Computed values

A15 AuNb3 by r2SCAN => density 11.12 g/cm³, cohesive energy 5.81 eV/atom, states at Fermi level 1.39 per eV per atom
orthorhombic VCdNaO4 (Cmcm, No. 63) by r2SCAN => density 4.44 g/cm³, energy above competing phases -35 meV/atom, cohesive energy 4.80 eV/atom
tetragonal CuZrSiP (P4/nmm, No. 129) by r2SCAN => density 5.83 g/cm³, energy above competing phases 17 meV/atom, cohesive energy 5.20 eV/atom, states at Fermi level 0.14 per eV per atom
trigonal FeKGeO4 (P321, No. 150) by r2SCAN+U => density 3.29 g/cm³, energy above competing phases 61 meV/atom
Mg3OsH6 (P63/mmc) by r2SCAN => density 4.30 g/cm³, energy above competing phases 117 meV/atom, cohesive energy 2.97 eV/atom
Mn2ZrN2 (C2/m) by r2SCAN+rVV10 => density 6.27 g/cm³, energy above competing phases 82 meV/atom, cohesive energy 5.55 eV/atom, states at Fermi level 0.26 per eV per atom
orthorhombic ZnBaOS (Cmcm, No. 63) by r2SCAN => density 5.33 g/cm³, energy above competing phases -22 meV/atom, cohesive energy 4.38 eV/atom
monoclinic Sn2KRb (C2/c, No. 15) by r2SCAN => density 3.58 g/cm³, energy above competing phases 5 meV/atom, cohesive energy 2.40 eV/atom
NpRh2Sb2 (I4/mmm) by PBE => density 10.72 g/cm³, energy above competing phases 137 meV/atom, cohesive energy 4.71 eV/atom, states at Fermi level 1.56 per eV per atom
rhombohedral Sr2KCsCl6 (R3, No. 146) by r2SCAN+rVV10 => density 2.75 g/cm³, cohesive energy 4.00 eV/atom
orthorhombic AuLi3S2 (Ibam, No. 72) by PBE => density 4.50 g/cm³, energy above competing phases -9 meV/atom, cohesive energy 3.39 eV/atom
monoclinic MgSbS2Br (C2/m, No. 12) by r2SCAN+rVV10 => density 4.16 g/cm³, energy above competing phases -26 meV/atom, cohesive energy 3.47 eV/atom
monoclinic ReMoCl7 (C2/m, No. 12) by r2SCAN+rVV10 => density 4.12 g/cm³, energy above competing phases 9 meV/atom, cohesive energy 3.63 eV/atom
Cs2Co2O5 (Cmc21) by r2SCAN+U => density 4.10 g/cm³, energy above competing phases 97 meV/atom
orthorhombic PbBa2 (Pnma, No. 62) by PBE => density 5.81 g/cm³, energy above competing phases -66 meV/atom, cohesive energy 2.79 eV/atom, states at Fermi level 0.02 per eV per atom
cubic FeMnAcSrO6 (F-43m, No. 216) by r2SCAN+U => density 7.30 g/cm³
tetragonal GaCoLiH5 (P4/nmm, No. 129) by PBE => density 4.01 g/cm³, energy above competing phases 68 meV/atom, cohesive energy 2.67 eV/atom, states at Fermi level 0.03 per eV per atom
tetragonal NiCuTl2Cl6 (I4/mmm, No. 139) by r2SCAN+U => density 5.30 g/cm³, energy above competing phases 37 meV/atom
monoclinic VRuO4 (Cm, No. 8) by r2SCAN => density 5.84 g/cm³, energy above competing phases 9 meV/atom, cohesive energy 5.63 eV/atom, states at Fermi level 0.20 per eV per atom
tetragonal KN3 by r2SCAN => density 2.06 g/cm³, cohesive energy 4.00 eV/atom [observed: density 2.038 g/cm³]
rhombohedral Th5Bi2S13 (R-3m, No. 166) by r2SCAN+rVV10 => density 5.71 g/cm³, energy above competing phases 171 meV/atom, cohesive energy 5.53 eV/atom
tetragonal Eu2Cs2OTe2 (I4/mmm, No. 139) by r2SCAN+rVV10 => density 5.78 g/cm³, energy above competing phases 54 meV/atom, cohesive energy 3.97 eV/atom, states at Fermi level 0.05 per eV per atom
Gd2Si2Te (R-3m) by r2SCAN => density 6.99 g/cm³, energy above competing phases -31 meV/atom, cohesive energy 5.00 eV/atom, states at Fermi level 0.33 per eV per atom
tetragonal CuLiS (P4/nmm, No. 129) by r2SCAN+rVV10 => density 4.13 g/cm³, cohesive energy 3.78 eV/atom